Calculated properties

BEEF-vdW on rev-vdW-DF2 geometries predicts that an ordered monolayer of the thiol C18H38S (R-SH → RS* + H*, R = octadecyl, H* on a surface anion) on clean (100) facet of MgO (packing density 3.25 molecules/nm², 2 per supercell) (remark: this kind of calculation missed its lab check; such changes were mostly too negative; protons moved, so the layer isn't quite the equation's product) has a change in work function on coating (the step in the vacuum level, with no band bending) of 0.63 eV.
r2SCAN ΔSCF on HSE06 geometries predicts that an O atom (bonded to 2 Al at 1.73 to 2.11 Å and 1 Hf at 2.00 Å; 3.4 Å from the defect's centre; 0.5 Å into the amorphous Al2O3 from the interface) at interstitial H (charge +1; 1.9 Å into the amorphous Al2O3 from the interface) in a stack of a-HfO2 on a-Al2O3 (remark: atoms' shifts narrowly missed their lab check; one small model of the interface) has a core-level O 1s binding-energy shift (relative to the mean line inside the amorphous Al2O3 without the defect) of 0.26 eV.
LAK ΔSCF on r2SCAN geometries gives an O atom (bonded to 2 W at 2.02 to 2.12 Å, 1 Zr at 2.17 Å and 1 La at 2.49 Å; bonded to the added La; 1.4 Å outside the electrode's outer plane that the polarization points towards) at La on Zr's site (2.7 Å into the orthorhombic Hf0.5Zr0.5O2 from the electrode's outer plane that the polarization points towards) in a stack of o-phase Hf0.5Zr0.5O2 with W(001) top and bottom electrodes and 6.0 added O per nm² (remark: atoms' shifts narrowly missed their lab check; one small model of the interface; the stack has a lower, rebuilt form; includes a wider rearrangement of the stack; the shift's zero is unsure by a few tenths of an eV) a core-level O 1s binding-energy shift (relative to the mean line 3 to 5.5 Å from the metal in the orthorhombic Hf0.5Zr0.5O2 without the defect) of -0.23 eV.
r2SCAN+rVV10 in VASP gives O2 on alpha-cristobalite SiO2(101) bearing 4.9 surface Si-H bonds per nm² (0.61 intact molecules per nm²) (remark: not checked against measurements; at best metastable, as a reacted form is lower in r2SCAN+rVV10) an adsorption energy (negative if bound) of -0.14 eV.
PBEsol on HSE06 geometries gives Os on Ti's site in rutile TiO2 in P42/mnm (charge +2, spin 1, about C2h symmetry, nucleus: Os with 6 O at 1.87 to 1.95 Å, part of the defect and with the most spin) a net spin on the atom (in its Voronoi cell) of 1.128 electrons.
rev-vdW-DF2 predicts that the reaction Ti(N(CH3)2)2Cl2* → Ti(N(CH3)2)Cl2* + N(CH3)2* on Si-terminated C54-TiSi2(111) precovered with 17.6 Ti per nm² (surface cell area 1.36 nm²) (remark: this method missed its lab check on clean surfaces' barriers; the program warned about an electronic state) has an energy of the transition state relative to the gas-phase reactant of -4.39 eV and an energy of the transition state less that on the clean surface, both relative to the gas of -2.97 eV.
DFT-r2SCAN predicts that an extra Rh atom in amorphous SiO2 with one OH group to six Si (charge -1, mean over cells' lowest sites) (remark: the glass is a bond-switching model) has a Bader charge of Rh of -0.19 e and a net spin moment of 0.0 μB.
DFT-r2SCAN predicts that an O vacancy near the interface of HfO2/SiO2 on Si(001) (model 2) (within amorphous SiO2, 2.4 Å from interface 3 (second SiO2/HfO2 boundary), 2 Si neighbours at the site) (remark: one site in one model; shallow levels aren't counted) has a stable charge across the gap of Si of 0.00 e.
HISS gives a Li_Ga-B_Ga pair in wurtzite gallium nitride in #186 (overall spin moment 0 μB when the defect charge is 0, 1 μB when it is -1) (remark: the same atoms are lower as another defect; this method missed its lab check) a transition level above valence band (0/-1) of 1.02 eV and a transition level below conduction band (0/-1) of 3.03 eV.
PBEsol on HSE06 geometries gives Ge on Si's site next to Se on Si's site in diamond cubic Si in Fd-3m (charge +1, spin 1/2, about C3v symmetry, nucleus: Si with 4 Si at 2.36 Å, 8.13 Å from the atom with the most spin, mean of 6 alike) (remark: probably depends on the cell's size) a net spin on the atom (in its Voronoi cell) of 0.005 electrons.
r2SCAN on HSE06 geometries predicts that vanadium (V, which isn't a vacancy) on Si's site next to interstitial C in 4H-SiC in P63mc (4H polytype, charge 0, spin 1/2, on the quasi-cubic site of Si, about Cs symmetry, nucleus: Si with 4 C at 1.84 to 1.90 Å, 3.13 Å from the atom with the most spin, mean of 2 alike) has a net spin on the atom (in its Voronoi cell) of 0.004 electrons.
RPBE gives a vacant Si site on the (110) surface of C11b-phase MoSi2 with mixed Mo/Si termination (without surface reconstruction) (remark: not checked against measurements; this ideal face wouldn't be stable in equilibrium; may not be converged with the cell's size) an effective formation energy (against the bulk, stoichiometric crystal at 300 °C) of 1.03 eV.
DFT-r2SCAN gives an In atom (bonded to 6 O; 3.53 Å from the defect) at an O vacancy holding two H (charge 0; as two H on metals; the missing O was bonded to 2 Ga and 1 Zn; nearest metals Ga at 1.6 Å, Ga at 2.1 Å, Zn at 2.1 Å, Ga at 3.2 Å and In at 3.5 Å) in amorphous indium gallium zinc oxide with an atomic ratio of In:Ga:Zn = 10:1:1 (remark: not checked against measurements; a learned potential made the glass; includes a lasting rearrangement of the glass; with the core hole its sign may differ) an initial-state In 1s binding-energy shift (relative to its element's mean in the defect-free film) of 0.16 eV and an initial-state In 1s binding-energy shift (relative to the same atom without the defect) of 0.40 eV.
r2SCAN+rVV10//rev-vdW-DF2 gives the reaction CH2C(O)CHCCH* → CH2C(O)CHCC* + H* on Al-terminated NiAl(100) (remark: the same calculation in rev-vdW-DF2 missed its lab check) an activation barrier from the adsorbed reactant of 1.32 eV.
DD-PBE0 on HSE06 geometries gives the point defect Au_C in diamond (carbon) (charge -2, spin 1/2, about Cs symmetry, nucleus: C with 4 C at 1.49 to 1.57 Å, 1.49 Å from the atom with the most spin, mean of 2 alike) an isotropic ¹³C hyperfine coupling a of -16.5 MHz, an axial ¹³C hyperfine coupling b (A∥ = a + 2b) of -0.49 MHz and a net spin on the atom (in its Voronoi cell) of -0.001 electrons.
r2SCAN with a full core hole gives an O atom (neighbours Ga at 1.82 Å (which has 4 O), Ga at 1.90 Å (3 O), Zn at 1.96 Å (4 O); 3.5 Å from the defect) at an O vacancy (charge 0; the missing O was bonded to 3 Ga; nearest metals Ga at 1.5 Å, Ga at 1.9 Å, Ga at 2.1 Å, Zn at 3.2 Å and Zn at 3.6 Å) in amorphous gallium-zinc oxide (1:1 Ga:Zn) (convolved with a 1 eV broadening function, energies calibrated on the observed peak of ZnO) (remark: not checked against measurements; a learned potential made the glass; includes a lasting rearrangement of the glass) a peak cross-section of the O K-edge absorption (the only peak) of 1.21 Mb.
DFT-r2SCAN gives antipolar orthorhombic (Pbca) ZrO2 doped with 12.5 cat.% Y, charge-compensated by oxygen vacancies on 3.12% of the O sites (+2% biaxial strain relative to the polar phase's (001) plane, lowest-energy orientation for this phase, one Zr28Y4O62 SQS cell) (remark: not checked against measurements; a more distorted form of the stress-free polar phase is lower) an energy relative to the polar Pca21 film of -25.3 meV per formula unit.
DFT-r2SCAN predicts that a P_In-O_P pair in zinc-blende indium phosphide (charge +1, C3v symmetry, local vibrational mode: the 2nd highest of 7 found about its light atoms, 2-fold degenerate) (remark: further local modes may be missing) has a share of the mode's kinetic energy (on the defect's P) of 0.45, a share of the mode's kinetic energy (on a P 2.27 Å from the defect's P, the highest in share of 3 such) of 0.18, a share of the mode's kinetic energy (on a P 2.27 Å from the defect's P, the 2nd highest in share of 3 such) of 0.17 and a share of the mode's kinetic energy (on a P 2.27 Å from the defect's P, the 3rd highest in share of 3 such) of 0.17.
r2SCAN+rVV10 predicts that monoclinic (P21/c) ZrO2 with Sc on 6.25% of the cation sites, compensating vacancies on 1.56% of the O sites and uncompensated vacancies on 3.12% of the O sites (stress-free, one quasi-random Zr30Sc2O61 cell) (remark: not checked against measurements) has an energy relative to the polar Pca21 phase of -26.7 meV per formula unit.
DFT-PBEsol predicts that an isolated Co adatom on Al(111) whose top layer contains Ge at a fraction of 1/4 (remark: the same calculation in r2SCAN+rVV10 missed its lab check on metal adatoms; the adatom is metastable, as it's lower once it enters or rearranges the surface; functionals disagree on its spin; the added element's arrangement is assumed) has an adsorption energy from the free atom (negative if bound) of -4.475 eV.
DD-PBE0 on HSE06 geometries gives a V_O-La_Al pair in alpha-alumina (charge +1, spin 1/2, about C1 symmetry, nucleus: O with 4 Al at 1.85 to 1.98 Å, 1.95 Å from the atom with the most spin) an isotropic ¹⁷O hyperfine coupling a of -52.8 MHz, an axial ¹⁷O hyperfine coupling b (A∥ = a + 2b) of -7.46 MHz, a quadrupole coupling eQVzz/h of ¹⁷O of 2.61 MHz and a net spin on the atom (in its Voronoi cell) of 0.052 electrons.
DFT-HSE06 predicts that a V_Zn-V_Te pair in cubic zinc telluride (most stable geometry for each charge state) (remark: not checked against measurements) has a change in formation energy at a hydrostatic volume change of -1.5% (charge -2, Fermi level at the valence band top) of -159 meV, a change in formation energy at a hydrostatic volume change of +1.5% (charge -2, Fermi level at the valence band top) of 118 meV, a change in formation energy at -2% biaxial strain in the (001) plane in the most favourable orientation (charge -2, Fermi level at the valence band top) of -448 meV, a change in formation energy at +2% biaxial strain in the (001) plane in the most favourable orientation (charge -2, Fermi level at the valence band top) of -118 meV, a change in formation energy at -1% strain under uniaxial stress along [110] in the most favourable orientation (charge -2, Fermi level at the valence band top) of -203 meV and a change in formation energy at +1% strain under uniaxial stress along [110] in the most favourable orientation (charge -2, Fermi level at the valence band top) of -40 meV.
HSE06 on r2SCAN geometries predicts that BAs (F-43m) with 6.25% of the As atoms replaced by O (2.3×10²¹ cm⁻³) (periodically arranged neutral dopants, cell fixed to the undoped r2SCAN one, site point group mm2, spin-orbit interaction omitted) (remark: not checked against measurements; one dopant per cell can't show mixed charge states) has a number of free carriers per dopant in the host's bands of 0.00.
r2SCAN on HSE06 geometries gives Mo on Sn's site in rutile SnO2 in P42/mnm (charge 0, spin 1, about C2h symmetry, nucleus: Sn with 6 O at 2.06 to 2.09 Å, 3.72 Å from the atom with the most spin, mean of 4 alike) a net spin on the atom (in its Voronoi cell) of 0.006 electrons.
DD-PBE0 on HSE06 geometries gives a Cu_i-Lu_Hf pair in monoclinic hafnium oxide in #14 (charge +1, spin 1/2, about C1 symmetry, nucleus: O with 1 Cu at 1.92 Å and 3 Hf at 2.14 to 2.21 Å, 1.92 Å from the atom with the most spin) an isotropic ¹⁷O hyperfine coupling a of -39.8 MHz, an axial ¹⁷O hyperfine coupling b (A∥ = a + 2b) of -16.7 MHz, a quadrupole coupling eQVzz/h of ¹⁷O of -3.25 MHz and a net spin on the atom (in its Voronoi cell) of 0.093 electrons.
harmonic transition-state theory on r2SCAN+rVV10//rev-vdW-DF2 predicts that the reaction SiH3N(CH3)2* → SiH2N(CH3)2* + H* on Si-terminated IrSi(011) (axes b < a < c) precovered with 3.8 N(CH3)2 per nm² (1.57 nm² cell) (remark: the same calculation in rev-vdW-DF2 missed its lab check on clean surfaces' barriers; the layer rearranges into a higher form than its reference, and a lower one may exist; it may split as it lands; may be too fast, as any rise to the separated fragments isn't counted) has a log10 of the forward rate constant in s⁻¹ (200 °C) of 9.3, a log10 of the forward rate constant in s⁻¹ (300 °C) of 9.9 and a log10 of the forward rate constant in s⁻¹ (400 °C) of 10.3.
DFT-r2SCAN predicts that an O atom (bonded to 3 Ga; 3.35 Å from the defect) at interstitial H (charge -1; as a hydroxyl; nearest metals Zn at 2.3 Å, Zn at 2.4 Å, Ga at 2.6 Å, Zn at 2.8 Å and Ga at 3.1 Å) in amorphous indium gallium zinc oxide with an atomic ratio of In:Ga:Zn = 1:2:1 (remark: such values missed their lab check; a learned potential made the glass; metals trap two of the electrons, and in HSE06 such forms are almost never as stable as charge +1) has a quadrupole coupling C_Q of ¹⁷O of 5.77 MHz and a field-gradient asymmetry η of 0.69.
G0W0@ωB97X-D3(BJ)//ωB97X-D3(BJ) gives gaseous Rh(MeCp) (name: (methylcyclopentadienyl)rhodium) (remark: not checked against measurements) a binding energy of occupied level 1 (counted from the highest, with levels of like energy grouped) of 6.5 eV, a binding energy of occupied level 2 (counted from the highest, with levels of like energy grouped) of 7.3 eV, a binding energy of occupied level 3 (counted from the highest, with levels of like energy grouped) of 7.9 eV, a binding energy of occupied level 4 (counted from the highest, with levels of like energy grouped) of 8.2 eV, a binding energy of occupied level 5 (counted from the highest, with levels of like energy grouped) of 8.5 eV and a binding energy of occupied level 6 (counted from the highest, with levels of like energy grouped) of 8.8 eV.
DD-PBE0 on HSE06 geometries gives the point defect W_Ge in diamond-cubic germanium in #227 (at the measured lattice, charge 0, spin 1, about Td symmetry, nucleus: Ge with 4 Ge at 2.45 Å, 4.03 Å from the atom with the most spin, mean of 12 alike) a net spin on the atom (in its Voronoi cell) of 0.017 electrons.
r2SCAN on r2SCAN+rVV10 geometries gives a free-standing α-PbO2-type (Pbcn) GeO2(110) slab with 8 cation layers (bare slab, Miller indices for a 4.3 × 5.3 × 4.8 Å cell) (remark: not checked against measurements) a surface energy (mean of both faces) of 1.44 J/m2, an energy relative to the bulk rutile (P42/mnm) phase of 292.6 meV per cation, an energy of the crystal that it was cut from relative to the bulk rutile (P42/mnm) phase of 108.8 meV per cation and a magnitude of the difference between its faces' vacuum levels of 0.00 eV.
ωB97M-V/C-PCM//B3LYP-D4 gives the reaction in water of the OH⁻ anion with the silicon nitride model compound SiF3-NHSiH3 to break the Si–N bond (1 additional explicit water molecule(s), etchant 1 mol/L, associative pathway) (remark: this method missed its lab check; the change with temperature is unreliable; with so few waters the barrier may be far off; ωB97M-V's Si-N barriers are far below those from measured etch rates) a log10 of the Eyring rate per bond in s⁻¹ (80 °C, 1 mol/L of etchant) of 0.9.
DFT-PBEsol predicts that rutile-phase TiO2 containing 2 Al in place of Ti and 1 vacant O site per 8 formula units (coherent epitaxial (101) film on IrO2, most stable of the arrangements tested, P1 structure) (remark: not checked against measurements; the film keeps a shear from its dopants' order) has a strain imposed on the film's plane through the basal lattice constant (positive if tensile) of -1.66 % and a strain imposed on the film's plane through lattice constant c (positive if tensile) of 7.02 %.